r²SCAN+rVV10 run on tetragonal Cu2SrSiTe4 (I-42m) finished: mean atomic volume = 28.3 A^3/atom
Boltzmann equation in r²SCAN+U run on CuTi2O5 (C2/c) (remark: without scattering by spins) finished: r2SCAN+U Boltzmann-transport phonon thermal conductivity anisotropy factor (highest/lowest direction) at T = 300 K = 1.41, κ_lat along the lowest-conductivity axis (T = 300 K, BTE, r²SCAN+U) = 4.76 W/m-K, Tr(κph)/3 at 300 K from the phonon Boltzmann equation at the r2SCAN+U level = 5.45 W/m-K, orientationally averaged lattice contribution to the thermal conductivity for a crystallite size of 50 nm at 300 K (DFT+U, r2SCAN functional) = 3.9 W/m-K
r²SCAN+rVV10 run on tetragonal GaHg2CuTe4 (I-42m) finished: ΔHf = -0.23 eV/atom
DFT (r2SCAN) run on TaVN (P4/nmm) finished: ΔHf = -1.00 eV/atom
DFT (r2SCAN) run on orthorhombic Ti2Cs3S2Br7 (Cmcm) finished: mass density = 3.97 g/cm3, formation energy with respect to competing phases = 16 meV per atom, cohesive energy (E_coh) = 3.62 eV/atom
Boltzmann equation in r²SCAN, with Be's mass set to 24.3 run on MgBeSe2 (I-42d), temperature: 300, grain: 20, mass of: Be, mass: 24.3 finished: r2SCAN Boltzmann-transport lattice thermal conductivity κ_lat at 300 K, averaged over x, y and z, with the mass of one element artificially changed = 17.14 W/m-K, maximum directional κL at 300 K from the r2SCAN phonon Boltzmann transport equation with one element's mass modified = 17.75 W/m-K, minimum over directions of the lattice thermal conductivity κl at 300 K from r2SCAN Boltzmann transport with mass substitution on one element = 15.93 W/m-K, lattice thermal conductivity anisotropy κ_max/κ_min at 300 K with one element's mass changed (BTE, r2SCAN) = 1.11, direction-averaged κL at 300 K without isotope scattering (r2SCAN phonon BTE, modified atomic mass for one element) = 18.46 W/m-K, mean fractional linewidth ⟨Γ/ω⟩ at T = 300 K from the phonon BTE (r2SCAN, one element assigned a different mass) = 0.63 %
DFT (r2SCAN) run on MgHfTaN3 (P63mc) finished: compression modulus = 245 GPa
DFT (r2SCAN) run on trigonal Os2CaO6 (P-31m) finished: frequency of the lowest-lying optic mode at the zone centre = 131 1/cm
HSEsol, of the electrons alone, at long wavelengths run on triclinic TiCuO3 (P-1) finished: optical index n = 2.291, optical birefringence = 0.282
r²SCAN+rVV10 run on trigonal MoBS3 (P-3m1) finished: ΔHf = -0.78 eV/atom
r²SCANh run on orthorhombic ReMg4LiC4 (Pmmn) finished: magnetization M = 0.00 Bohr magnetons per atom
DFT (r2SCAN) run on rhombohedral CdCaO2 (R-3m) finished: G = 60 GPa, E = 156 GPa
r²SCAN+rVV10 run on Sn2SbAs3 (Imm2), (001) surface finished: specific surface energy = 0.65 J/m²
DFT (r2SCAN) run on monoclinic TaKSb2O6 (Pc) finished: mean atomic volume = 17.4 A^3/atom
r²SCAN+rVV10 run on orthorhombic AlSbTe (201) (Pnma) finished: specific surface energy = 0.58 J/m²
DFT (r2SCAN) run on rhombohedral Sr4BeAl7O27B8F (R3) finished: magnetization M = 0.00 Bohr magnetons per atom
r²SCAN+rVV10 run on tetragonal BeMgTe2 (I-42d), temperature: 300 finished: lattice thermal conductivity κL in the c direction at 300 K from the phonon BTE with the r2SCAN functional = 14.08 W/m-K
Meep, on r²SCAN with the gap of HSE06 run on CoFe2Se2S (Pmmn) finished: extinction ratio of the wire grid at 193 nm = 30.3 dB, WGP transmittance at 193 nm = 31 %
r²SCAN+U+rVV10 run on tetragonal AlGaNiO4 (P4_122) finished: 4-phonon to total scattering rate ratio τ_4ph⁻¹/τ_tot⁻¹ for heat-carrying modes (phonon BTE, r2SCAN+U, 300 K) = 2.0 %, phonon mean free path at 50% cumulative lattice thermal conductivity at 300 K (BTE, r2SCAN+U) = 283.4 nm
r²SCAN+U run on Ag4MoO5 (I-4) finished: magnetization M = 0.00 Bohr magnetons per atom
phonons alone in r²SCAN, at 300 K run on cubic Ti4ON3 (Pm-3m) finished: electron λ_mfp (300 K, r2SCAN, any SOC correction applied) = 2.3 nm, r2SCAN electron-phonon resistivity at 300 K, SOC-corrected where applicable = 27.25 micro-ohm cm
DFT (r2SCAN) run on trigonal Co2Mn (P-3m1) finished: largest atom-resolved magnetic moment = 3.41 μ_B, magnetization = 2.36 T, spin polarization ratio at the Fermi energy (absolute value) = 50 %, magnetic energy difference ΔE = E_other − EFM (lowest-energy other order) = 81 meV per magnetic atom
PBE0, of the electrons alone, at long wavelengths run on monoclinic TiGaAcSrO6 (P2_1/m) finished: optical birefringence = 0.013, optical index n = 2.107
HSEsol run on Hf2TiNb3O9N3 (P21) finished: magnetization M = 0.00 Bohr magnetons per atom